First-principles data

Compound & Symmetry & Functional & net spin moment [μB per atom] \\
\hline
TcOsAl₂ & P4/nmm & r2SCAN meta-GGA & 0.0 \\
NiAs-type lanthanum monoiodide & - & r2SCAN meta-GGA & 0.0 \\
Ba₂BiNbO₆ & Fm-3m & r2SCAN meta-GGA & 0.0 \\
BaAsS3 & P21/c & r²SCAN+rVV10 & 0.0 \\
CdGeTeO₆ & P312 & HSE06 hybrid DFT & 0.0 \\
ZrBr₄ (zirconium tetrabromide) & P2/c & HSE06+D3 & 0.0 \\
Ca₂MgP₂ & Pnma & r²SCAN+rVV10 & 0.0 \\
LiTl2YF6 & Fm-3m & r²SCAN+rVV10 & 0.0 \\